{"compound": "HfZr₂NiIr₂Ga₃", "space_group": "Amm2, orthorhombic", "method": "r2SCAN", "enthalpy of formation [eV/atom]": -0.86}
{"compound": "Ca5Ag12Zn2", "space_group": "C2/m", "method": "r2SCAN", "principal component of the electric field gradient at the zinc site [×10²¹ V/m²]": 1.35, "ηQ(Zn)": 0.54, "Zn quadrupolar coupling magnitude [MHz]": 3.99, "highest nuclear quadrupole resonance frequency of zinc [MHz]": 1.14}